First-principles data

r2SCAN+rVV10 predicts that the PtCoO2(0001)/Bi2Ir2O7(111) interface has a work of separation of 3.78 J/m², a shortest distance across of 2.05 Å and a contact potential of 1.60 eV.

HSE06 + SOC gives the InP/Al0.25In0.75P heterojunction, coherently strained to (001)-oriented Al0.25In0.75P an electron barrier from the first layer into the second of 0.346 eV, a hole barrier from the first layer into the second of 0.207 eV, a calculated first layer's gap of 1.41 eV and a calculated second layer's gap of 1.96 eV.

r2SCAN+rVV10 gives P-3m1 TiTe2(0001) on Fm-3m KCl(100) a shortest distance across of 3.77 Å and an interface dipole of 0.360 eV.

r2SCAN+rVV10 gives the CoB(210)/monoclinic Al2O3(100) interface a shortest distance across of 2.16 Å and an interface dipole of 1.12 eV.

r2SCAN+rVV10 predicts that R32 Ni3Se2(10-11) on I4/mmm Ba3In2O6(001) (remark: this method failed a lab check: work of separation) has a work of separation of 0.997 J/m².

r2SCAN+rVV10 gives the NaTmS2(10-14)/LaInO3(100) interface a work of separation of 1.07 J/m², a shortest distance across of 2.13 Å and an interface dipole of 0.355 eV.

r2SCAN+rVV10 gives the GdVO4(100)/YPO4(100) interface a work of separation of 1.70 J/m², a shortest distance across of 2.27 Å and an interface dipole of 0.00236 eV.

r2SCAN+rVV10 predicts that Fd-3m PrMg2(110) on Im-3m Li(110) has a work of separation of 1.40 J/m², a shortest distance across of 3.01 Å and a contact potential of 0.00761 eV.

r2SCAN+rVV10 gives the BeO(11-20)/InAs(110) interface a work of separation of 0.221 J/m², a shortest distance across of 2.83 Å and an interface dipole of 0.0379 eV.

r2SCAN+rVV10 predicts that Fm-3m NbN(100) on Fm-3m Li2Te(110) (remark: this method failed a lab check: work of separation) has a work of separation of 0.899 J/m².

r2SCAN+rVV10 predicts that the MoO3(100)/InGaP2(100) [zincblende (110)] interface has a work of separation of 0.436 J/m², a shortest distance across of 2.29 Å and an interface dipole of 1.17 eV.

r2SCAN+rVV10 gives Pnma Ru4Si3(010) on P21/m TiS3(001) a shortest distance across of 2.35 Å and an interface dipole of -0.0119 eV.

r2SCAN+rVV10 gives MoN(10−10) (δ-MoN type) with a Ru(0001) overlayer a work of separation of 3.66 J/m², a work of adhesion (at most twice the metal's surface energy) of 3.66 J/m², a contact angle of 82.6 degrees and a spacing of 1.68 Å.

r2SCAN+rVV10 predicts that the LaSn3(110)/Nb(110) interface has a work of separation of 2.84 J/m², a shortest distance across of 2.83 Å and a contact potential of -0.448 eV.

r2SCAN+rVV10 predicts that the SnTe(111)/WSe2(0001) interface has a work of separation of 0.272 J/m², a shortest distance across of 3.34 Å and an interface dipole of -0.0549 eV.

r2SCAN+rVV10 predicts that F-43m AlSb(110) on F-43m ScNiSb(110) has a work of separation of 2.05 J/m², a shortest distance across of 2.60 Å and an interface dipole of 0.105 eV.